According to MACE-MPA-0 (machine-learned potential), CaIn2GeO6 in R-3 (R-3 order with 20% unlike pairs) has an energy relative to the R-3 ordering with 40% unlike pairs of 17.68 meV per atom.